Computed values

3-cation-layer unsupported (011) slab of polar Pmn2_1 HfO$_{2}$, indexed on a 3.4 × 5.1 × 3.8 Å cell, bare, faces named by its polarization as cut by PBEsol on r²SCAN+rVV10 geometries (remark: not checked against measurements; the film left that phase as it relaxed, and what it became depends on the search) -> excess energy per surface area (mean of both faces, relative to the crystal) 1.006 J/m², energy relative to the bulk monoclinic (P21/c) phase 569.7 meV per cation, vacuum level at the polarization's positive face minus that at its negative face 0.00 eV
t-Hf$_{0.5}$Zr$_{0.5}$O$_{2}$ (100) slab in vacuum (P42/nmc, 8 cation layers), indexed on a 3.6 × 3.6 × 5.2 Å cell, Hf and Zr in alternate planes, at -1.5% biaxial strain, bare by r²SCAN on r²SCAN+rVV10 geometries (remark: not checked against measurements; the film left that phase as it relaxed, and what it became depends on the search) -> excess energy per surface area (mean of both faces, relative to the equally strained crystal) 1.325 J/m², energy relative to the bulk monoclinic (P21/c) phase without strain 507.0 meV per cation, magnitude of the difference between its faces' vacuum levels 0.00 eV
free-standing (101) slab of polar orthorhombic (Pca21) ZrO$_{2}$ with 10 cation layers, polar axis c, bare, faces named by its polarization as cut by PBEsol on r²SCAN+rVV10 geometries (remark: not checked against measurements; the film left that phase as it relaxed, and what it became depends on the search) -> excess energy per surface area (mean of both faces, relative to the crystal) 1.546 J/m², energy relative to the bulk monoclinic (P21/c) phase 410.1 meV per cation, vacuum level at the polarization's positive face minus that at its negative face -0.01 eV